Simulation summary

B3LYP run on Cd1 Mg1 Se3 Zn1 (P21, no. 4) (remark: doubtful: it includes the strain energy of another functional's geometry) finished: enthalpy of mixing ΔH_mix from the Cmc21 end members MgZn2Se3 and MgCd2Se3 = 2.126 meV/atom